Computed values

When an In atom (bonded to 5 O at 2.07 to 2.21 Å) in a-InGaO (In:Ga = 1:1) (melt-quench model no. 7, without defects) is calculated with HSE06 on r²SCAN geometries (remark: such values missed their lab check, which had only other elements; a learned potential made the glass), the ¹¹⁵In nuclear quadrupole coupling constant (C_Q) is 187 MHz. We ran LAK on r²SCAN geometries on an In atom (bonded to 6 O; 3.98 Å from the defect) at an O vacancy (charge +2; the missing O was bonded to 4 In; nearest metals In at 2.2 Å, In at 2.5 Å, In at 2.5 Å, In at 2.6 Å and In at 3.1 Å) in amorphous indium gallium zinc oxide with an atomic ratio of In:Ga:Zn = 4:1:1 (remark: such values missed their lab check, which had only other elements; a learned potential made the glass) and found that its ¹¹⁵In nuclear quadrupole coupling constant (C_Q) is -288 MHz. We ran r²SCAN on an In atom (neighbours O at 2.07, 2.10, 2.17, 2.17 and 2.41 Å; nearest metal Zn at 3.06 Å; 2.32 Å from the defect) at an O vacancy (charge +2; the missing O was bonded to 2 In and 1 Ga; nearest metals Ga at 2.1 Å, In at 2.3 Å, In at 3.2 Å, In at 3.2 Å and Zn at 4.0 Å) in reduced-density amorphous InGaZnO₄ (ρ = 4.75 g cm⁻³) (remark: such values missed their lab check, which had only other elements; a learned potential made the glass; includes a lasting rearrangement of the glass) and found that its ¹¹⁵In nuclear quadrupole coupling constant (C_Q) is 259 MHz and its asymmetry parameter η of the electric field gradient tensor is 0.42. When an In atom (bonded to 6 O at 2.10 to 2.36 Å) (the 3rd highest in coupling of 3 such) in a-InGaO (In:Ga = 3:1) (melt-quench model no. 8, without defects) is calculated with HSE06 on r²SCAN geometries (remark: such values missed their lab check, which had only other elements; a learned potential made the glass), the ¹¹⁵In nuclear quadrupole coupling constant (C_Q) is -199 MHz. We ran r²SCAN on an In atom (bonded to 4 O; to 5 O without the defect; 2.47 Å from the defect) at an O vacancy (charge +2; the missing O was bonded to 4 In; nearest metals In at 2.0 Å, In at 2.5 Å, In at 2.9 Å, In at 3.0 Å and Zn at 3.2 Å) in amorphous In-Zn oxide (In:Zn = 5:1) (remark: such values missed their lab check, which had only other elements; a learned potential made the glass; includes a lasting rearrangement of the glass) and found that its ¹¹⁵In nuclear quadrupole coupling constant (C_Q) is 187 MHz and its asymmetry parameter η of the electric field gradient tensor is 0.50. When an In atom (bonded to 6 O; 3.59 Å from the defect) at an O vacancy holding two H (charge 0; as two H on metals; the missing O was bonded to 2 Ga; nearest metals Ga at 1.7 Å, Ga at 1.9 Å, Ga at 2.6 Å, In at 3.4 Å and In at 3.5 Å) in a-InGaO (In:Ga = 1:2) is calculated with r²SCAN (remark: such values missed their lab check, which had only other elements; a learned potential made the glass; includes a lasting rearrangement of the glass), the ¹¹⁵In nuclear quadrupole coupling constant (C_Q) is 170 MHz and the asymmetry parameter η of the electric field gradient tensor is 0.30. We ran LAK on r²SCAN geometries on an In atom (bonded to 5 O; 3.77 Å from the defect) at an O vacancy (charge +2; the missing O was bonded to 1 In, 1 Ga and 2 Zn; nearest metals Ga at 2.3 Å, Zn at 2.3 Å, Zn at 2.5 Å, In at 2.6 Å and Zn at 3.1 Å) in amorphous indium gallium zinc oxide with an atomic ratio of In:Ga:Zn = 3:2:1 (remark: such values missed their lab check, which had only other elements; a learned potential made the glass; the sign means little, as η is near 1) and found that its ¹¹⁵In nuclear quadrupole coupling constant (C_Q) is 290 MHz. We ran HSE06 on r²SCAN geometries on an In atom (bonded to 6 O; to 5 O without the defect; 2.70 Å from the defect) at interstitial H (charge +1; as a hydroxyl; nearest metals In at 2.6 Å, In at 2.6 Å, In at 2.6 Å, In at 2.7 Å and Zn at 2.8 Å) in amorphous In-Zn oxide (In:Zn = 2:1) (remark: such values missed their lab check, which had only other elements; a learned potential made the glass; includes a lasting rearrangement of the glass) and found that its ¹¹⁵In nuclear quadrupole coupling constant (C_Q) is 273 MHz. We ran r²SCAN on an In atom (bonded to 5 O; to 6 O without the defect; 2.31 Å from the defect) at an O vacancy with one H 4.6 Å away (charge -1; as H on metal; the missing O was bonded to 3 In and 1 Zn; the metals nearest to the vacant site are In at 1.7 Å, In at 2.3 Å, In at 2.5 Å, In at 2.5 Å and Zn at 3.5 Å) in amorphous In-Zn oxide (In:Zn = 1:1) (remark: such values missed their lab check, which had only other elements; a learned potential made the glass; it may ionize in a larger cell; metals trap two of the electrons, and in HSE06 such forms are almost never as stable as charge +1) and found that its ¹¹⁵In nuclear quadrupole coupling constant (C_Q) is 259 MHz and its asymmetry parameter η of the electric field gradient tensor is 0.52. When an In atom (bonded to 5 O; 3.84 Å from the defect) at an O vacancy holding one H (charge -1; as H on metal; the missing O was bonded to 2 In and 1 Ga; nearest metals In at 1.6 Å, Ga at 1.8 Å, In at 2.2 Å, In at 3.5 Å and In at 3.5 Å) in a-InGaO (In:Ga = 2:1) is calculated with r²SCAN (remark: such values missed their lab check, which had only other elements; a learned potential made the glass; it may ionize in a larger cell; metals trap two of the electrons, and in HSE06 such forms are almost never as stable as charge +1), the ¹¹⁵In nuclear quadrupole coupling constant (C_Q) is 182 MHz and the asymmetry parameter η of the electric field gradient tensor is 0.42. When an In atom (bonded to 6 O; 3.98 Å from the defect) at an O vacancy holding two H (charge +2; as one H on metal and a hydroxyl; the missing O was bonded to 1 In and 2 Ga; nearest metals Ga at 1.8 Å, Ga at 1.9 Å, In at 2.5 Å, Ga at 3.2 Å and Ga at 3.6 Å) in amorphous In-Ga oxide (In:Ga = 1:5) is calculated with LAK on r²SCAN geometries (remark: such values missed their lab check, which had only other elements; a learned potential made the glass), the ¹¹⁵In nuclear quadrupole coupling constant (C_Q) is 194 MHz. We ran HSE06 on r²SCAN geometries on an In atom (bonded to 6 O; 2.32 Å from the defect) at an O vacancy holding one H (charge +1; as H on metal; the missing O was bonded to 3 In; nearest metals In at 2.0 Å, In at 2.1 Å, In at 2.3 Å, Zn at 2.8 Å and Ga at 3.3 Å) in amorphous indium gallium zinc oxide with an atomic ratio of In:Ga:Zn = 3:1:1 (remark: such values missed their lab check, which had only other elements; a learned potential made the glass; includes a lasting rearrangement of the glass) and found that its ¹¹⁵In nuclear quadrupole coupling constant (C_Q) is -216 MHz. We ran r²SCAN on an In atom (bonded to 5 O; 3.54 Å from the defect) at an O vacancy with one H 3.0 Å away (charge -1; as H on metal; the missing O was bonded to 1 In and 3 Zn; the metals nearest to the vacant site are Zn at 1.4 Å, Zn at 1.5 Å, In at 2.1 Å, Zn at 2.5 Å and Zn at 3.2 Å) in a-InZnO (In:Zn = 1:3) (remark: such values missed their lab check, which had only other elements; a learned potential made the glass; it may ionize in a larger cell; metals trap two of the electrons, and in HSE06 such forms are almost never as stable as charge +1) and found that its ¹¹⁵In nuclear quadrupole coupling constant (C_Q) is -175 MHz and its asymmetry parameter η of the electric field gradient tensor is 0.70. We ran r²SCAN on an In atom (bonded to 6 O; 2.98 Å from the defect) at interstitial H (charge +1; as a hydroxyl; nearest metals Ga at 2.3 Å, Ga at 2.6 Å, In at 2.6 Å, In at 3.0 Å and Ga at 3.0 Å) in amorphous indium gallium zinc oxide with an atomic ratio of In:Ga:Zn = 2:3:1 (remark: such values missed their lab check, which had only other elements; a learned potential made the glass) and found that its ¹¹⁵In nuclear quadrupole coupling constant (C_Q) is -309 MHz and its asymmetry parameter η of the electric field gradient tensor is 0.77. We ran HSE06 on r²SCAN geometries on an In atom (bonded to 5 O at 2.03 to 2.52 Å) in amorphous indium gallium zinc oxide with an atomic ratio of In:Ga:Zn = 5:1:6 (melt-quench model no. 7, without defects) (remark: such values missed their lab check, which had only other elements; a learned potential made the glass) and found that its ¹¹⁵In nuclear quadrupole coupling constant (C_Q) is 260 MHz. We ran HSE06 on r²SCAN geometries on an In atom (bonded to 5 O at 2.10 to 2.24 Å) in a-InZnO (In:Zn = 1:2) (melt-quench model no. 6, without defects) (remark: such values missed their lab check, which had only other elements; a learned potential made the glass) and found that its ¹¹⁵In nuclear quadrupole coupling constant (C_Q) is 166 MHz. We ran HSE06 on r²SCAN geometries on an In atom (bonded to 6 O; to 7 O without the defect; 2.32 Å from the defect) at an O vacancy (charge +2; the missing O was bonded to 4 In; nearest metals In at 2.1 Å, In at 2.3 Å, In at 2.6 Å, In at 2.7 Å and In at 3.3 Å) in amorphous form of In₂O₃ (remark: such values missed their lab check, which had only other elements; a learned potential made the glass) and found that its ¹¹⁵In nuclear quadrupole coupling constant (C_Q) is 129 MHz. When an In atom (with a share of the trapped electrons; neighbours O at 2.08, 2.16 and 2.24 Å; nearest metal Zn at 2.68 Å; 1.25 Å from the defect) at an O vacancy (charge 0; the missing O was bonded to 2 In and 2 Zn; nearest metals In at 1.2 Å, Zn at 2.0 Å, In at 2.5 Å, Zn at 2.7 Å and Zn at 3.6 Å) in a-InZnO (In:Zn = 1:5) is calculated with r²SCAN (remark: such values missed their lab check, which had only other elements; a learned potential made the glass), the ¹¹⁵In nuclear quadrupole coupling constant (C_Q) is 262 MHz and the asymmetry parameter η of the electric field gradient tensor is 0.84. We ran LAK on r²SCAN geometries on an In atom (bonded to 5 O; 2.79 Å from the defect) at interstitial H (charge +1; as a hydroxyl; nearest metals Zn at 2.6 Å, In at 2.6 Å, In at 2.7 Å, In at 2.7 Å and In at 2.8 Å) in amorphous In-Ga-Zn oxide (In:Ga:Zn = 5:1:3) (remark: such values missed their lab check, which had only other elements; a learned potential made the glass) and found that its ¹¹⁵In nuclear quadrupole coupling constant (C_Q) is -177 MHz. When an In atom (bonded to 6 O; 3.82 Å from the defect) at an O vacancy holding one H (charge +1; as H on metal; the missing O was bonded to 1 In, 1 Ga and 1 Zn; nearest metals Ga at 1.8 Å, Zn at 2.0 Å, In at 2.2 Å, In at 3.3 Å and In at 3.7 Å) in amorphous indium gallium zinc oxide with an atomic ratio of In:Ga:Zn = 10:1:1 is calculated with r²SCAN (remark: such values missed their lab check, which had only other elements; a learned potential made the glass; the structure isn't a minimum in HSE06), the ¹¹⁵In nuclear quadrupole coupling constant (C_Q) is 288 MHz and the asymmetry parameter η of the electric field gradient tensor is 0.11. When an In atom (bonded to 5 O; 2.96 Å from the defect) at an O vacancy holding one H (charge +1; as H on metal; the missing O was bonded to 1 In, 1 Ga and 1 Zn; nearest metals Zn at 1.9 Å, In at 2.2 Å, In at 3.0 Å, Zn at 3.1 Å and Zn at 3.1 Å) in amorphous indium gallium zinc oxide with an atomic ratio of In:Ga:Zn = 2:1:3 is calculated with r²SCAN (remark: such values missed their lab check, which had only other elements; a learned potential made the glass; includes a lasting rearrangement of the glass), the ¹¹⁵In nuclear quadrupole coupling constant (C_Q) is 241 MHz and the asymmetry parameter η of the electric field gradient tensor is 0.67. When an In atom (bonded to 5 O at 2.07 to 2.14 Å) in amorphous indium gallium zinc oxide with an atomic ratio of In:Ga:Zn = 1:4:1 (melt-quench model no. 6, without defects) is calculated with HSE06 on r²SCAN geometries (remark: such values missed their lab check, which had only other elements; a learned potential made the glass), the ¹¹⁵In nuclear quadrupole coupling constant (C_Q) is 259 MHz.